{"formula": "reaction Al(N(CH3)2)(acac)* → Al(acac)* + N(CH3)2* on Al/Cu-terminated η2-CuAl(001) (axes b < c < a)", "case": "acac: acetylacetonate", "xc": "r2SCAN+rVV10//rev-vdW-DF2", "remark": "this method puts whole depositions too far uphill", "reaction energy for separately adsorbed reactants and products [eV]": 0.91}